Simulation summary

r2SCAN+rVV10 gives the band of the bend of NH bonded to three Al (the 2nd highest in wavenumber of 4 such; one mode per cell) at the reacting site after the step N-H* + SiMe3(NMe2) → N-SiMe3* + HNMe2 on (NH2 + H)/AlN(10-10) at full coverage (one NH2 atop each surface Al, one H atop each surface N) (cell area 0.9 nm²) (remark: not checked against measurements; the product may have lower forms) an infrared intensity (per cell, field normal to the surface) of 0.1 km/mol.
r2SCAN+rVV10 gives the band of the rock of NH2 bonded to Si (3 modes per cell) at the reacting site before the step N-H* + SiMe3(NMe2) → N-SiMe3* + HNMe2 on Si(100)-(2×1), with one NH2 and one H on each dimer, and every NH2 on the same side of the row (1.2 nm² cell) (remark: not checked against measurements; this method's intensities are noisy on Si and Ge, and weak ones by twofold or more) an infrared intensity (per cell, field normal to the surface) of 0.1 km/mol.
DFT-PBEsol predicts that the band of the bend of OH bonded to Si (mixed with the Si-O stretch of OH bonded to Si; motion of the slab's own bonds; the lower in wavenumber of 2 such; one mode per cell) at the reacting site before the step O-H* + SiMe3Cl → O-SiMe2Cl* + CH4 on amorphous SiO2 surface carrying 4.1 × 10¹⁴ OH/cm² (cell area 1.5 nm²) (remark: not checked against measurements; one small patch, and a learned potential made the glass; less sure, as it couples to atoms that were held; rough, from few k-points) has an infrared intensity (per cell, summed over both in-plane directions) of 380 km/mol.
DFT-PBEsol predicts that the band of the antisymmetric C-H stretch of CH3 bonded to N (the 2nd highest in wavenumber of 3 such; one mode per cell) at the reacting site after the step O-H* + Hf(NEtMe)4 → O-Hf(NEtMe)3* + HNEtMe on 2×1-reconstructed (100) face of germanium with each row consisting of identically oriented OH–Ge–Ge–H dimers (cell area 1.3 nm²) (remark: not checked against measurements; the product may have lower forms; rough, from few k-points) has an infrared intensity (per cell, summed over both in-plane directions) of 25 km/mol.
DFT-PBEsol gives the band of the wag of NH2 bonded to two Si (one mode per cell) at the reacting site after the step N-MoF5* + NH3 → N-MoF4(NH2)* + HF (earlier: MoF6 binds at N-H and loses F as HF; one surface proton had also moved) on β-Si3N4(0001) surface terminated with 6.0 NH2 and 6.0 NH per nm² (cell area 1.5 nm²) (remark: not checked against measurements; the product may have lower forms; rough, from few k-points) an infrared intensity (per cell, summed over both in-plane directions) of 250 km/mol.
DFT-PBEsol gives the band of the O-H stretch of hydrogen-bonded OH2 bonded to Ga (the 3rd highest in wavenumber of 5 such; one mode per cell) on GaN(0001) with three OH and one H2O per four surface Ga atoms (one adsorbate on each) (cell area 1.0 nm²) (remark: not checked against measurements; the slab has an unscreened polarization field; rough, from few k-points) an infrared intensity (per cell, summed over both in-plane directions) of 1700 km/mol.
rev-vdW-DF2 gives the band of the bend of OH bonded to two Hf (the highest in wavenumber of 3 such; one mode per cell) at the reacting site after the step O-H* + MoO2Cl2 → O-MoO2Cl* + HCl on hydroxylated (-111) surface of monoclinic HfO2 with 2.3 terminal OH/nm² and 2.3 bridging OH/nm² (cell area 1.3 nm²) (remark: not checked against measurements; the product may have lower forms) an infrared intensity (per cell, field normal to the surface) of 1.0 km/mol.
r2SCAN+rVV10 predicts that the band of the Si-Si stretch of SiH3 bonded to Si (mixed with the motion of the slab's own bonds; 2 modes per cell) at the reacting site after the step Si2H6(g) → SiH3* + SiH3* (at the two atoms of one dimer (bare Si and bare Si)) on otherwise H-terminated Si0.5Ge0.5(001)-(2×1) (cell area 2.5 nm²) (remark: not checked against measurements; this method's intensities are noisy on Si and Ge, and weak ones by twofold or more; the product may have lower forms) has an infrared intensity (per cell, field normal to the surface) of 0.0 km/mol.
r2SCAN+rVV10 gives the band of the C-H stretch of CH3 bonded to N (the 3rd highest in wavenumber of 5 such; one mode per cell) at the reacting site after the step Hf(NMe2)4 → Hf(NMe2)3* + NMe2* on bare (0001)-oriented Ru (cell area 1.0 nm²) (remark: not checked against measurements; the product may have lower forms) an infrared intensity (per cell, field normal to the surface) of 0.1 km/mol.
DFT-PBEsol gives the band of the O-H stretch of hydrogen-bonded OH bonded to two Al (one mode per cell) at the reacting site after the step O-HfCl3* + H2O → O-HfCl2(OH)* + HCl (earlier: HfCl4 binds at O-H and loses Cl as HCl) on hydroxylated alpha-Al2O3 (0001) carrying 15.3 × 10¹⁴ bridging OH/cm² (cell area 1.4 nm²) (remark: not checked against measurements; the product may have lower forms) an infrared intensity (per cell, field normal to the surface) of 120 km/mol.
rev-vdW-DF2 predicts that the band of the skeletal bend at Zr bonded to seven O (mixed with the skeletal bend at Mo bonded to Cl and four O; 3 modes per cell) at the reacting site after the step O-H* + MoO2Cl2 → O-MoO2Cl* + HCl on hydroxylated (-111) surface of monoclinic ZrO2 with 4.5 bridging OH groups per nm² (cell area 1.3 nm²) (remark: not checked against measurements; the product may have lower forms; less sure, as it couples to atoms that were held) has an infrared intensity (per cell, field normal to the surface) of 19 km/mol.
DFT-PBEsol gives the band of the bend of SiH bonded to two C and Si (the lower in wavenumber of 2 such; one mode per cell) at the reacting site before the step CH3(g) + H* → CH4(g) (at a surface Si atom) on H-covered 3C-SiC(001)-2×1 (cell area 1.5 nm²) (remark: not checked against measurements; less sure, as it couples to atoms that were held) an infrared intensity (per cell, field normal to the surface) of 0.0 km/mol.